Calculated properties

Calculations on gaseous RuHCl2I(CO)2 with PBE0-D3(BJ)//ωB97X-D3(BJ) yield a singlet–triplet energy difference (triplet minus singlet) of 28.5 kJ/mol.
Calculations on gaseous Ni(SiHCl2)Cl with PW6B95-D3(BJ)//ωB97X-D3(BJ) yield a singlet–triplet energy difference (triplet minus singlet) of 24.3 kJ/mol.
With r2SCAN-D4//ωB97X-D3(BJ), we obtain for gaseous Ir((CH3)3CNH)Cl2 (remark: strong spin-orbit coupling is left out) a singlet–triplet energy difference (triplet minus singlet) of 28.4 kJ/mol.
With ωB97M-V//ωB97X-D3(BJ), we obtain for gaseous MoCpBr(CO)2 a singlet–triplet energy difference (triplet minus singlet) of 5.5 kJ/mol.
Calculations on gaseous NiH(SH)Cl2 with ωB97M-V//ωB97X-D3(BJ) (remark: spin-contaminated; a species has a lower, rearranged form) yield a singlet–triplet energy difference (triplet minus singlet) of 0.4 kJ/mol.
Calculations on gaseous Ir(SiH3)2Cl3 with r2SCAN-D4//ωB97X-D3(BJ) (remark: a species has a lower, rearranged form; strong spin-orbit coupling is left out) yield a singlet–triplet energy difference (triplet minus singlet) of 7.1 kJ/mol.
Calculations on gaseous RuO(CH3N(CH3)NH)F3 with PW6B95-D3(BJ)//ωB97X-D3(BJ) (remark: spin-contaminated) yield a singlet–triplet energy difference (triplet minus singlet) of 22.9 kJ/mol.
With PBE0-D3(BJ)//ωB97X-D3(BJ), we obtain for gaseous Ru(NH2)2Cl2(CO)2 a singlet–triplet energy difference (triplet minus singlet) of 40.6 kJ/mol.
Calculations on gaseous Mo(CH3N(CH3)NH)(N(CH3)2)3 with ωB97M-V//ωB97X-D3(BJ) yield a singlet–triplet energy difference (triplet minus singlet) of 19.6 kJ/mol.